P replacing C in TiSiC$_{2}$ (P$\bar{4}$m2) (6.25% P substitution) was studied in SOGGA (remark: doubtful), where its net spin magnetic moment per cell equals 0.467 μ_B and its maximum atom-resolved spin moment equals 0.048 μ_B.
Within DFT-PBEsol, a neutral Pm interstitial in A-type Pm$_{2}$O$_{3}$ (cell size N$_{atoms}$ = 30) (remark: doubtful; 4f moments left out) is found to have a net spin magnetic moment per cell of 0.627 μ_B and a maximum atom-resolved spin moment of 0.181 μ_B.